Simulation summary

clean CoSi2(111) with the surface stacking sequence Si/Co/Si, surface Co atom (bonded to 7 Si, and to Si of the adsorbate; 0.4 Å below the adsorbate-free surface's top heavy atom) beside reacted SiHMe3 (split into C3H9Si (on Co) and H (on Co and Si)), surface coverage 0.91 nm⁻² by r2SCAN on r2SCAN+rVV10 geometries (remark: other products may be lower) => ground-state partial charge on Co from Bader analysis -1.07 e, Q_Bader of Co (final state, incl. core-hole charge) -0.79 e